Q: What does MGGAC give for TiTa2VSi8 in C2?
A: The near-Fermi-level density of states (DOS, window half-width ≈ 0.4 eV) is 0.410 states/eV per atom.

Q: What does DFT-HSE06 give for a slab model of the (100) surface of La2SnSe5 (ca. 12 Å thick, in the ordered crystal's own setting)?
A: The electron work function is 5.45 eV.

Q: What does HSE06+D3 give for AlGa3S4F4 in P3m1?
A: The electron band mass is 0.30 mₑ.

Task: estimate the DFT-PBEsol result for the Sr_K defect (next to 3 Bi and 6 K) in RbK2Bi in P-6m2 (1 of 12 replaced).
Answer: substitution energy E_sub -0.29 eV

Task: estimate the PET-OMat-S (machine-learned potential) result for ordered In0.6Al0.4Sb(11-20) in R3m (d_slab = 6.8 Å).
Answer: surface energy 0.41 J/m²

Task: estimate the DFT-HSE06 result for the neutral Si_i defect in ordered Ge2.75Si0.25C in Pm (48 atoms per supercell).
Answer: theoretical energy gap between occupied and unoccupied states 0.000 eV

Q: What does DFT (LDA) give for Sr3PbTe4 in P4/mmm (remark: doubtful)?
A: The hole conductivity effective mass (directional harmonic mean) is 0.396 mₑ.

Task: estimate the DFT-r2SCAN result for LaPt2Zn2 in I4/mmm.
Answer: cell volume per atom 19.4 Å^3/atom

Task: estimate the DFT (LDA) result for Ag3InSn2(010) in Cmcm (d_slab = 4.3 Å).
Answer: near-Fermi-level density of states (DOS, window half-width ≈ 0.2 eV) 0.480 states/eV per atom

Q: What does DFT-r2SCAN give for YRh2Bi2(010) in Pmmn (d_slab = 7.1 Å)?
A: The electron work function is 3.86 eV.

Q: What does DFT-r2SCAN give for the S_O defect in ferroelectric LiNbO3 (1 of 24 replaced)?
A: The cell length a is 5.228 Å, the c is 14.06 Å, the doped-site bond distance d_avg, averaged over the 4 nearest neighbours is 2.356 Å and the relative change in volume per atom is 3.876 %.

Task: estimate the MVS result for YPd4Ga8 in I4/mmm.
Answer: near-Fermi-level density of states (DOS, window half-width ≈ 0.4 eV) 0.289 states/eV per atom

Task: estimate the DFT-HSE06 result for orthorhombic perovskite BiInO3 in Pna21.
Answer: theoretical energy band gap 4.23 eV

Q: What does DFT (LDA) give for Mg substituting for In in TiIrRhIn in I-4m2 (1 in 8)?
A: The near-Fermi-level density of states (DOS, window half-width ≈ 0.4 eV) is 0.351 states/eV per atom.

Q: What does TM give for FeCo4Al3 in P4/mmm?
A: The near-Fermi-level density of states (DOS, window half-width ≈ 0.4 eV) is 0.382 states/eV per atom, the spin polarization near the Fermi level is 15.87 % and the maximum local spin moment is 2.812 μB.

Q: What does optB86b-vdW give for a neutral Cu-on-Ge antisite in CuAlGe in F-43m (24-atom cell, from the pure elements) (remark: doubtful: it includes the strain energy of another functional's geometry)?
A: The formation enthalpy is 0.10 eV.

Task: estimate the DFT-PBEsol result for Y6C2N(010) in C2/m (d_slab = 7.1 Å).
Answer: near-Fermi-level density of states (DOS, window half-width ≈ 0.2 eV) 0.989 states/eV per atom

Q: What does DFT-PBEsol give for the (100) surface of Cs4RhO4 in I4/m (4.3 Å film) (remark: not the ground state)?
A: The maximum local spin moment is 1.328 μB.

Q: What does r2SCAN+rVV10 give for Os substituting for Fe in ScMnFe4 in F-43m (1 in 16)?
A: The near-Fermi-level density of states (DOS, window half-width ≈ 0.4 eV) is 0.970 states/eV per atom, the spin polarization near the Fermi level is -35.35 %, the total spin magnetic moment of the cell is 45.91 μB and the maximum local spin moment is 3.748 μB.

Task: estimate the BEEF-vdW result for NbPtSi(010) in Pnma (d_slab = 9.5 Å).
Answer: near-Fermi-level density of states (DOS, window half-width ≈ 0.2 eV) 0.753 states/eV per atom

Task: estimate the DFT-HSE06 result for the neutral V_Sc defect in Sc2RhGa8 in P4/mmm (33-atom cell, μi = μi(pure element)) (remark: doubtful: it includes the strain energy of another functional's geometry).
Answer: formation enthalpy 2.51 eV

Q: What does vdW-DF-C09 give for Zr6N5 in C2/m?
A: The near-Fermi-level density of states (DOS, window half-width ≈ 0.4 eV) is 0.365 states/eV per atom.

Task: estimate the DFT-HSE06 result for a neutral Se vacancy (site 6 of 7) in W2Re2SSe7 in P1 (24-atom cell).
Answer: near-Fermi-level density of states (DOS, window half-width ≈ 0.4 eV) 0.197 states/eV per atom

Q: What does DFT-PBEsol give for NaGeBiTe3 in P3m1?
A: The theoretical largest energy gap near the Fermi level is 0.822 eV and the theoretical energy gap between occupied and unoccupied states is 0.822 eV.